Calculated properties

crystal, space group, system, expt., method, result
NiAg5, "Cmmm, No. 65", (001) in-plane biaxial strain of -0.75%, -, GGA-PBEsol, mean atomic volume 16 A^3/atom
CsRbSe2, "Pmc21, No. 26", -, -, r2SCAN meta-GGA, mean atomic volume 36 A^3/atom
wurtzite CdSe, -, -, "formation enthalpy -0.7576 eV/atom (α, 298.15 K, vapour pressure)", DFT-LDA, formation energy per atom -0.5 eV per atom
ScAl5N6, P3m1, "+3% biaxial strain in the (0001) plane, other dimensions held", -, r2SCAN meta-GGA, computed bandgap 3.4 eV